Task: estimate the r2SCAN+rVV10 result for Mo(110) with adsorbed TaCl₅ and no other surface species or termination layer (non-dissociative adsorption, θ = 0.89 nm⁻²) (remark: this method missed its lab check; at best metastable, as a reacted form is lower in r2SCAN+rVV10).
Answer: adsorbate binding energy E_b (more negative = stronger binding) -4.44 eV

Q: What does rev-vdW-DF2 give for the reaction Ru(cymene)* → Ru(cyclo[C(C(CH3)2)CHCHC(CH3)CHCH])* + H* on Ru(0001) (cymene: p-cymene) (remark: this method missed its lab check)?
A: The E_a from the adsorbed reactant is 0.93 eV.

Task: estimate the rev-vdW-DF2 result for Cl adsorbed on Al/Rh-terminated RhAl(110) (Cl coverage 1.3 atoms/nm², lowest-energy site).
Answer: maximum host-atom displacement 0.10 Å and E_strain(host) 0.13 eV

Task: estimate the r2SCAN+rVV10 result for a Cl atom (in Cl3HMo; bonded to Mo; accepting 2 H bonds from O; one of 3 alike) of the adsorbed product of the step O-MoCl4* + AlHMe2 → O-MoHCl3* + AlMe2Cl (earlier: MoCl5 binds at O-H and loses Cl as HCl) on α-cristobalite SiO2(101) with 4.9 single silanols per nm² (coverage 0.61 per nm²) (remark: the product may have lower forms).
Answer: bond distance R(Cl–Mo) 2.34 Å, shortest HB length r_HB (H to acceptor, accepted from O–H) 2.38 Å and height above the topmost non-hydrogen atom of the adsorbate-free surface 2.1 Å

Q: What does HSE06 hybrid DFT give for the Σ21 (4-21)[11-2] symmetric tilt grain boundary in diamond-cubic Ge (remark: not checked against measurements)?
A: The GB energy is 0.643 J/m2.

Q: What does B2GP-PLYP-D3(BJ)//ωB97X-D3(BJ) give for the gas-phase dissociative ionization e⁻ + BMe2(SMe) → BMe2 + SMe⁺ + 2 e⁻ (remark: not checked against measurements)?
A: The thermodynamic threshold energy at 0 K is 13.62 eV.

Q: What does HSE06 hybrid DFT give for monoclinic (P21/c) ZrO2 with Cr on 18.8% of the cation sites and compensating vacancies on 4.69% of the O sites (stress-free, one quasi-random Zr26Cr6O61 cell) (remark: not checked against measurements)?
A: The min(a_pc, b_pc, c_pc) is 5.117 Å, the intermediate pseudo-cubic cell parameter is 5.122 Å and the pseudocubic long-axis length is 5.282 Å.

Q: What does PBE0-D3(BJ) on r2SCAN+rVV10 geometries give for the reaction Si-CH3 + NH3 → Si-NH2 + CH4 of one molecule with one Si-CH3 bond in hydrogenated amorphous silicon carbide (a-SiC:H, 42 at.% H, Si₄₀C₄₄H₆₀ cell) (search over bonds of this kind, lowest result) (remark: barely checked against measurements; the glass is a bond-switching model; probably about 0.2 eV too low, to judge by coupled cluster on molecules)?
A: The saddle-point energy (isolated molecule + pristine glass taken as zero) is 1.78 eV.

Q: What does r2SCAN+rVV10 give for a short-circuited Pt(111)/ZrO₂(001)/Pt(111) capacitor with a polar Pca2_1 film (8 cation planes thick, fcc Pt strained to fit the film, abrupt single-domain model, polarization counted from cubic fluorite, planes counted from the interface that the polarization points away from) (remark: not checked against measurements; the electrode is strained by up to 5.3%; an electrode reconstructed)?
A: The DOS(E_F) of cation plane 7 is 0.0039 per eV per cation and the DOS(E_F) of cation plane 8 is 0.039 per eV per cation.

Q: What does RPBE//PBE0-D3(BJ) give for the gas-phase reaction cyclo[C(O)CH2CHCHCHCHCHCH] → cyclo[C(O)CHCHCHCHCHCHCH] + H (remark: a species has a lower, rearranged form)?
A: The molar enthalpy of reaction at 298 K is 318.5 kJ mol⁻¹.

Task: estimate the r2SCAN+rVV10 result for rutile-phase TiO₂ doped substitutionally with 1 Al in place of Ti and interstitially with 1 H per 8 formula units (lowest-energy arrangement identified, zero stress, space group P1, ideal rutile cell setting with a ≤ b) (remark: not checked against measurements).
Answer: unit-cell dimension a 4.521 Å, unit cell parameter b 4.637 Å, c-axis length 2.942 Å, volume per formula unit 30.84 Å^3 and maximum deviation from 90° of the angles between lattice vectors 0.8 °

Task: estimate the r2SCAN+rVV10 result for the reaction Si-O + HCl → Si-Cl + H-O of one molecule with one Si-O bond in organosilicate glass (SiCOH) with CH3/Si = 1 (Si₂₂C₂₂O₃₃H₆₆ model) (at one 1.65 Å bond picked for a low product, with the attacked Si bonded to 3 O and 1 C, and the leaving O to 2 Si at an angle of 128° to the bond, with the molecule beside it, before it reacts) (remark: the glass is a bond-switching model).
Answer: net charge on the attacked Si by Bader partitioning 3.14 e, Bader charge q(O) of the leaving atom -1.64 e, AIM charge on the chlorine atom from the reactant molecule -0.36 e and QTAIM charge of the transferred H atom 0.35 e

Q: What does LAK + Boltzmann transport with a constant relaxation time give for Pt₃Si (Pnma, No. 62) (r2SCAN-relaxed structure, c < a < b) (remark: the same calculation in r2SCAN missed its lab check on Hall coefficients for a constant mean free path; a component's sign depends on the scattering that is assumed)?
A: The weak-field ordinary Hall coefficient at 295 K with the magnetic field along the a axis is 9.71 ×10⁻¹⁰ m³/C, the weak-field ordinary Hall coefficient at 295 K with the magnetic field along the b axis is 0.192 ×10⁻¹⁰ m³/C, the normal Hall coefficient at 295 K in a weak magnetic field parallel to c (negative for n-type conduction) is 11.4 ×10⁻¹⁰ m³/C and the orientation-averaged normal Hall coefficient at 295 K (low field, negative for n-type conduction) is 7.10 ×10⁻¹⁰ m³/C.

Q: What does r2SCAN+rVV10 give for the 180° (010) wall between ferroelectric domains of Pca21 orthorhombic ZrO₂ (with the tetragonal pattern reversed and the polar layers shifted by half a cell, strained across the polar axis by 0% along a and -3% along b) (remark: not checked against measurements)?
A: The domain wall energy density is 189.8 mJ/m², the domain-wall migration barrier for a one-step shift of the whole wall, with O staying in its cation tetrahedron is 513.2 mJ/m², the threshold field E_th for barrierless rigid DW displacement at 0 K, O ions remaining in their cation tetrahedra is 25 MV/cm, the change of P across the DW, with O remaining inside its cation tetrahedron is 120.8 μC cm⁻² and the lattice expansion perpendicular to the wall plane is 7 pm.

Task: estimate the ωB97M-V/C-PCM//B3LYP-D4 result for the aqueous cleavage of the Ge-Ge bond of GeH3-GeH3 (a cluster model of germanium) by OH⁻ (direct reaction in 1 M etchant without forming an adduct, 3 extra explicit solvent waters) (remark: this method missed its lab check; the change with temperature is unreliable; ωB97M-V's barriers for Ge and SiGe are far above those from measured etch rates).
Answer: log₁₀(k_TST/s⁻¹) per bond (80 °C, [etchant] = 1 M) -2.2

Q: What does PBEsol on HSE06 geometries give for As on Al's site in alpha-Al2O3 (R-3c) (charge +1, spin 1/2, about C3 symmetry, nucleus: Al with 6 O at 1.82 to 1.99 Å, 2.86 Å from the atom with the most spin, mean of 3 alike) (remark: this charge is never the stable one; the isotropic part lacks core polarization)?
A: The isotropic component of the aluminum-27 hyperfine interaction is -4.29 MHz and the ²⁷Al anisotropic hyperfine constant b (A∥ = a + 2b) is 0.39 MHz.

Q: What does HSE06 on r2SCAN geometries give for a Ga atom (bonded to 5 O at 1.84 to 2.12 Å) in amorphous oxide with a metal composition of In:Ga:Zn = 5:1:6 (undefected host, quenched structure no. 1) (remark: such values missed their lab check; a learned potential made the glass)?
A: The ⁷¹Ga quadrupolar coupling constant C_Q is -23.4 MHz.

Q: What does PBE0-D3(BJ) give for the gas-phase reaction SiH3(NEtMe) → SiH2(NEtMe) + H?
A: The Si-H bond distance to the departing ligand in the reactant complex is 1.496 Å, the total bond order to the leaving ligand (Wiberg-Mayer analysis) is 0.89, the reciprocal of the compliance constant of the bond that breaks is 265 N/m, the Σq_Bader over the atoms of the leaving ligand, reactant state is -0.69 e and the electronic bond dissociation energy without fragment relaxation is 370 kJ mol⁻¹.

Q: What does r2SCAN meta-GGA give for Ca_Si–V_Si defect complex in calcium monosilicide (Cmcm, No. 63) (remark: this method missed its lab check on diffusion in compounds; a lower path may exist; uses lower magnetic states in which it wasn't relaxed)?
A: The activation energy for migration along [100] is 2.75 eV, the E_a for diffusion ∥ a, including the formation energy, stoichiometric material at 300 °C is 6.47 eV, the migration barrier along b is 2.94 eV and the Q_b (formation plus migration), stoichiometric composition at 300 °C is 6.65 eV.

Task: estimate the HSE06 on r2SCAN+rVV10 geometries result for a suspended 6-cation-layer-thick TiO₂ membrane cut parallel to the (101) plane of anatase (I41/amd) (pristine surface) (remark: not checked against measurements).
Answer: surface energy (mean of both faces) 0.60 J/m2 and vacuum-level difference ΔE_vac between the two sides (absolute value) 0.02 eV

Task: estimate the r2SCAN meta-GGA result for interstitial H next to interstitial N in 4H-SiC (P63mc) (4H polytype, charge 0, Cs symmetry, local vibrational mode: the 6th highest of 8) (remark: may lie within the host's longitudinal optical band).
Answer: ω_harm 992 1/cm and harmonic LVM frequency ω with ¹³C instead of ¹²C at one C neighbor 1.09 Å from the defect H atom 970 1/cm

Q: What does r2SCAN meta-GGA give for a Zn atom (bonded to 4 O; 2.73 Å from the defect) at interstitial H (charge -1; as a hydroxyl; nearest metals Ga at 2.4 Å, Zn at 2.5 Å, Zn at 2.5 Å, Zn at 2.7 Å and Ga at 2.7 Å) in amorphous oxide with a metal composition of In:Ga:Zn = 1:3:2 (remark: such values missed their lab check; a learned potential made the glass; metals trap two of the electrons, and in HSE06 such forms are almost never as stable as charge +1; includes a lasting rearrangement of the glass)?
A: The ⁶⁷Zn quadrupolar coupling constant C_Q is -33.3 MHz and the asymmetry parameter of the nuclear quadrupole interaction is 0.32.

Task: estimate the HSE06 hybrid DFT result for an Ag dopant on a La site in hexagonal lanthanum(III) oxide.
Answer: shortest Ag–O bond length, q = +2 1.98 Å, displacement of Ag from the lattice site in charge state +2 1.02 Å, shortest Ag–O bond length, q = 0 1.97 Å, displacement of Ag from the lattice site in charge state 0 1.03 Å, shortest Ag–O bond length, q = -2 2.33 Å and displacement of Ag from the lattice site in charge state -2 0.31 Å

Task: estimate the r2SCAN meta-GGA result for interstitial O in amorphous In-Ga oxide (In:Ga = 1:2) (charge -1, with O bonded to Ga at 2.03 Å, In at 2.09 Å, In at 2.12 Å) (remark: a learned potential made the glass).
Answer: AIM charge q(O) of that atom -0.99 e